When MnCoSi₂(001) surface (space group #4) (NSP calculation) is calculated with DFT-PBEsol, the vacuum work function is 4.8 eV.

When MnAu(112) surface (space group #123) is calculated with DFT-r2SCAN, the vacuum work function is 4.1 eV.